DFT results

Task: estimate the rev-vdW-DF2 result for vacancy–substitutional complex V_Se–Re_W in a freestanding 2H-WSe₂ sheet (remark: not checked against measurements).
Answer: formation energy when neutral (from hcp Re, bcc W and solid Se) 3.56 eV